Simulation summary

HSE06 + transition-state theory with r2SCAN prefactors predicts that O vacancy in amorphous Ga–Zn–O with a cation ratio Ga:Zn of 5:1 (174-atom sample no. 4) (remark: a learned potential made the glass; not checked against measurements) has a log10 D (cm²/s) at 100 °C, q = +2 of -20.8, a log10 D (cm²/s) at 200 °C, q = +2 of -16.7, a log10 D (cm²/s) at 300 °C, q = +2 of -14.1 and a log10 D (cm²/s) at 400 °C, q = +2 of -12.3.
DD-PBE0 + transition-state theory with r2SCAN prefactors gives an O vacancy in amorphous InGaZnO4 of low density (4.75 g/cm³) (168-atom sample no. 4) (remark: a learned potential made the glass; not checked against measurements; corrected for the glass's own relaxation) a log10 D (cm²/s) at 100 °C, q = +2 of -22.2, a log10 D (cm²/s) at 200 °C, q = +2 of -17.7, a log10 D (cm²/s) at 300 °C, q = +2 of -14.8 and a log10 D (cm²/s) at 400 °C, q = +2 of -12.8.
HSE06 + transition-state theory with r2SCAN prefactors predicts that an O vacancy in amorphous In-Zn oxide (In:Zn = 1:5) (150-atom sample no. 5) (remark: a learned potential made the glass; not checked against measurements; the highest saddle's energy is only estimated) has a log10 D (cm²/s) at 100 °C, q = +2 of -18.7, a log10 D (cm²/s) at 200 °C, q = +2 of -14.8, a log10 D (cm²/s) at 300 °C, q = +2 of -12.3 and a log10 D (cm²/s) at 400 °C, q = +2 of -10.6.
r2SCAN + transition-state theory gives O vacancy in amorphous Ga–Zn–O with a cation ratio Ga:Zn of 2:1 (168-atom sample no. 4) (remark: a learned potential made the glass; not checked against measurements) a log10 D (cm²/s) at 100 °C, q = +2 of -20.4, a log10 D (cm²/s) at 200 °C, q = +2 of -16.4, a log10 D (cm²/s) at 300 °C, q = +2 of -13.9 and a log10 D (cm²/s) at 400 °C, q = +2 of -12.1.
DD-PBE0 + transition-state theory with r2SCAN prefactors predicts that H at an interstitial site in amorphous In-Zn oxide (In:Zn = 1:1 at. ratio) (162-atom sample no. 4) (remark: a learned potential made the glass; the activation energy is too high, to judge by measurements; corrected for the glass's own relaxation) has a log10 D (cm²/s) at 100 °C, q = +1 of -20.8, a log10 D (cm²/s) at 200 °C, q = +1 of -16.8, a log10 D (cm²/s) at 300 °C, q = +1 of -14.2 and a log10 D (cm²/s) at 400 °C, q = +1 of -12.3.
HSE06 + transition-state theory with r2SCAN prefactors gives V_O in a-In-Ga-Zn-O (In:Ga:Zn = 10:1:1) (177-atom sample no. 4) (remark: a learned potential made the glass; not checked against measurements; a lower path may be missing) a log10 D (cm²/s) at 100 °C, q = +2 of -18.4, a log10 D (cm²/s) at 200 °C, q = +2 of -14.9, a log10 D (cm²/s) at 300 °C, q = +2 of -12.6 and a log10 D (cm²/s) at 400 °C, q = +2 of -11.1.
HISS + transition-state theory with r2SCAN prefactors gives H interstitial in 2:1:3 (In:Ga:Zn) amorphous In-Ga-Zn oxide (mean over samples) (remark: a learned potential made the glass; the activation energy is too high, to judge by measurements) a log10 D (cm²/s) at 100 °C, q = +1 of -19.9, a log10 D (cm²/s) at 200 °C, q = +1 of -15.9, a log10 D (cm²/s) at 300 °C, q = +1 of -13.3 and a log10 D (cm²/s) at 400 °C, q = +1 of -11.5.
HSE06 (relaxed in HSE06) + transition-state theory with r2SCAN prefactors predicts that H at an interstitial site in amorphous In-Ga oxide (In:Ga = 1:2 at. ratio) (180-atom sample no. 6) (remark: a learned potential made the glass; the activation energy is too high, to judge by measurements) has a log10 of the defect diffusion coefficient in cm²/s at 100 °C, with the Fermi level at the CBM and trapping at charge -1 of -17.3, a log10 of the defect diffusion coefficient in cm²/s at 200 °C, with the Fermi level at the CBM and trapping at charge -1 of -14.0, a log10 of the defect diffusion coefficient in cm²/s at 300 °C, with the Fermi level at the CBM and trapping at charge -1 of -11.9 and a log10 of the defect diffusion coefficient in cm²/s at 400 °C, with the Fermi level at the CBM and trapping at charge -1 of -10.4.
HISS + transition-state theory with r2SCAN prefactors predicts that V_O in a-In-Ga-Zn-O (In:Ga:Zn = 1:1:4) (156-atom sample no. 5) (remark: a learned potential made the glass; not checked against measurements; the highest saddle's energy is only estimated; corrected for the glass's own relaxation) has a log10 D (cm²/s) at 100 °C, q = +2 of -21.3, a log10 D (cm²/s) at 200 °C, q = +2 of -17.1, a log10 D (cm²/s) at 300 °C, q = +2 of -14.4 and a log10 D (cm²/s) at 400 °C, q = +2 of -12.5.
DD-PBE0 + transition-state theory with r2SCAN prefactors gives V_O in a-In-Ga-Zn-O (In:Ga:Zn = 1:4:1) (174-atom sample no. 3) (remark: a learned potential made the glass; not checked against measurements) a log10 of the defect diffusion coefficient in cm²/s at 100 °C, with the Fermi level at the CBM and trapping at charge 0 of -37.6, a log10 of the defect diffusion coefficient in cm²/s at 200 °C, with the Fermi level at the CBM and trapping at charge 0 of -29.8, a log10 of the defect diffusion coefficient in cm²/s at 300 °C, with the Fermi level at the CBM and trapping at charge 0 of -24.7 and a log10 of the defect diffusion coefficient in cm²/s at 400 °C, with the Fermi level at the CBM and trapping at charge 0 of -21.1.
HISS + transition-state theory with r2SCAN prefactors gives H interstitial in 2:1:2 (In:Ga:Zn) amorphous In-Ga-Zn oxide (161-atom sample no. 5) (remark: a learned potential made the glass; the activation energy is too high, to judge by measurements) a log10 D (cm²/s) at 100 °C, q = +1 of -22.4, a log10 D (cm²/s) at 200 °C, q = +1 of -17.9, a log10 D (cm²/s) at 300 °C, q = +1 of -15.0 and a log10 D (cm²/s) at 400 °C, q = +1 of -12.9.
HSE06 (relaxed in HSE06) + transition-state theory with r2SCAN prefactors gives an O vacancy in amorphous In-Ga-Zn oxide (In:Ga:Zn = 5:1:3) (mean over samples) (remark: a learned potential made the glass; not checked against measurements) a log10 D (cm²/s) at 100 °C, q = +2 of -20.2, a log10 D (cm²/s) at 200 °C, q = +2 of -16.2, a log10 D (cm²/s) at 300 °C, q = +2 of -13.6 and a log10 D (cm²/s) at 400 °C, q = +2 of -11.8.
r2SCAN + transition-state theory gives an O vacancy in amorphous In-Ga-Zn oxide (In:Ga:Zn = 2:1:1) (171-atom sample no. 7) (remark: a learned potential made the glass; not checked against measurements; corrected for the glass's own relaxation) a log10 D (cm²/s) at 100 °C, q = +2 of -18.9, a log10 D (cm²/s) at 200 °C, q = +2 of -15.1, a log10 D (cm²/s) at 300 °C, q = +2 of -12.6 and a log10 D (cm²/s) at 400 °C, q = +2 of -10.9.
DD-PBE0 + transition-state theory with r2SCAN prefactors gives O vacancy in amorphous Ga–Zn–O with a cation ratio Ga:Zn of 1:5 (150-atom sample no. 6) (remark: a learned potential made the glass; not checked against measurements; corrected for the glass's own relaxation) a log10 D (cm²/s) at 100 °C, q = +2 of -18.8, a log10 D (cm²/s) at 200 °C, q = +2 of -15.1, a log10 D (cm²/s) at 300 °C, q = +2 of -12.8 and a log10 D (cm²/s) at 400 °C, q = +2 of -11.1.
HSE06 (relaxed in HSE06) + transition-state theory with r2SCAN prefactors predicts that an O vacancy in amorphous In-Ga-Zn oxide (In:Ga:Zn = 1:3:6) (154-atom sample no. 1) (remark: a learned potential made the glass; not checked against measurements) has a log10 of the defect diffusion coefficient in cm²/s at 100 °C, with the Fermi level at the CBM and trapping at charge 0 of -27.3, a log10 of the defect diffusion coefficient in cm²/s at 200 °C, with the Fermi level at the CBM and trapping at charge 0 of -21.4, a log10 of the defect diffusion coefficient in cm²/s at 300 °C, with the Fermi level at the CBM and trapping at charge 0 of -17.6 and a log10 of the defect diffusion coefficient in cm²/s at 400 °C, with the Fermi level at the CBM and trapping at charge 0 of -15.0.
HISS + transition-state theory with r2SCAN prefactors predicts that O vacancy in amorphous Ga–Zn–O with a cation ratio Ga:Zn of 1:1 (mean over samples) (remark: a learned potential made the glass; not checked against measurements) has a log10 D (cm²/s) at 100 °C, q = +2 of -27.7, a log10 D (cm²/s) at 200 °C, q = +2 of -22.0, a log10 D (cm²/s) at 300 °C, q = +2 of -18.3 and a log10 D (cm²/s) at 400 °C, q = +2 of -15.8.
HSE06 + transition-state theory with r2SCAN prefactors predicts that V_O in a-In-Ga-Zn-O (In:Ga:Zn = 4:1:1) (174-atom sample no. 2) (remark: a learned potential made the glass; not checked against measurements; the highest saddle's energy is only estimated; corrected for the glass's own relaxation) has a log10 of the defect diffusion coefficient in cm²/s at 100 °C, with the Fermi level at the CBM and trapping at charge 0 of -21.6, a log10 of the defect diffusion coefficient in cm²/s at 200 °C, with the Fermi level at the CBM and trapping at charge 0 of -17.3, a log10 of the defect diffusion coefficient in cm²/s at 300 °C, with the Fermi level at the CBM and trapping at charge 0 of -14.6 and a log10 of the defect diffusion coefficient in cm²/s at 400 °C, with the Fermi level at the CBM and trapping at charge 0 of -12.7.